Simulation summary

When NbP (space group I41md) ((110) biaxial strain, ε = -3%) is calculated with SevenNet-0 (machine-learned potential), the strain energy is 29.76 meV atom⁻¹ and the average in-plane stress (σxx + σyy)/2 (tensile > 0) is -10.40 GPa.
We ran GW (G₀W₀@PBE) on SrHF (space group F-43m) ((001) biaxial strain, ε = +1.5%) and found that its calculated Eg is 7.36 eV.